DFT results

Q: What does PBEsol on r2SCAN+rVV10 geometries give for a free-standing (110) film of 4 cation layers cut from non-polar orthorhombic (Pbcn) ZrO2 (indexed on a 5.0 × 5.6 × 5.2 Å cell, with 3 H2O taken up on each face per 39 Å² cell) (remark: not checked against measurements; the Pbcn crystal isn't quite a minimum; it may have no barrier to the lower form; only metastable)?
A: The total energy referenced to the bulk monoclinic (P21/c) crystal and isolated H$_2$O molecules at T = 0 K is 40.3 meV per cation.